The (101) facet of potassium cyanide in Pmmn (top layer CN, then K, from the bulk band edges) was studied in HSE06 hybrid DFT, where its electron affinity equals 0.41 eV.
The (130) facet of GaBi₃S₆ in Cmc2₁ (top layer S, then BiS, from the bulk band edges) was studied in HSE06 hybrid DFT, where its electron affinity equals 4.01 eV.
The (100) facet of dirubidium tetrathiomolybdate in Pnma (top layer RbS₂, then S, a half-occupied layer of Mo and Rb, from the bulk band edges) was studied in r²SCAN+rVV10, where its electron affinity equals 4.13 eV.
The (11-20) surface of Rb3Sc2Cl9 in R-3c (ending in Rb2Cl2 over RbCl, from the bulk band edges) was studied in r²SCAN+rVV10, where its electron affinity equals 2.44 eV.
Within r²SCAN+U, the (112̄0) facet of GaNi₂SbO₆ in R3 (top layer O, then O and O, from the bulk band edges) is found to have an electron affinity of 5.67 eV.
The (100) facet of ordered BeTe₀.₇₅Se₀.₂₅ in P4̄m2 (top layer Be₂TeSe, then Be₂Te₂, from the bulk band edges) was studied in r2SCAN meta-GGA, where its electron affinity equals 3.11 eV.
Within r²SCAN+U, the (0001) facet of WMnO₃ in R3̄ (top layer Mn, then 3 O, from the bulk band edges) is found to have an electron affinity of 2.34 eV.
Within r2SCAN meta-GGA, the (100) facet of bismuth platinate pyrochlore (top layer a half-occupied layer of Bi₂Pt₂, then O, from the bulk band edges) is found to have an electron affinity of 3.50 eV.